Computed values

TmNiSi2 (space group Cmcm, No. 63) by DFT (r2SCAN) -> absorption cross section per unit volume of a small sphere in water from 400 to 700 nm 15 μm²/μm³, absorption cross section per unit volume of a small sphere in water from 700 to 1350 nm 7.8 μm²/μm³